Simulation summary

formula & system & theory & remark & log10 of the frequency factor for reaction of the adsorbed molecule in s⁻¹ at 250 °C & log10 of the rate constant from the adsorbed state in s⁻¹ at 250 °C \\
\hline
bare W(110) & reaction MoCp2H2 → MoH(C5H5)2* + H* (MoCp2H2 = bis(cyclopentadienyl)dihydridomolybdenum) at a full inhibitor layer of butanethiol (bound by BuSH → C4H9S* + ½ H2; 6.1 per nm²), 1.48 nm² cell, gas at 10 Pa & transition-state theory on r2SCAN+rVV10 & not checked against measurements; from a constrained structure, not a true saddle; other bonds change too; the inhibitors move aside, over an unknown barrier; with estimated vibrations & 12.2 & -55.2 \\
bare TiN(100) & reaction Mo(CO)6 → Mo(CO)5* + CO* at a full inhibitor layer of benzenethiol (bound by PhSH → C6H5S* + ½ H2; 2.8 per nm²), 1.78 nm² cell, gas at 10 Pa & transition-state theory on r2SCAN+rVV10 & not checked against measurements; from a constrained structure, not a true saddle; its electronic state is in doubt; the inhibitors move aside, over an unknown barrier; with estimated vibrations & 10.6 & -2.0 \\
Cu (111), bare & reaction [C6H5N]H* + Al(iBu)3 → [C6H5N]Al(iBu)2* + isobutane (Al(iBu)3 = triisobutylaluminium) at a full inhibitor layer of aniline (bound by aniline → C6H6N* + ½ H2; 5.4 per nm²), less one molecule per cell,, surface cell area 1.48 nm², p = 10 Pa & transition-state theory on r2SCAN+rVV10 & not checked against measurements; a lower path may exist; from a constrained structure, not a true saddle; with estimated vibrations & 13.2 & -14.9 \\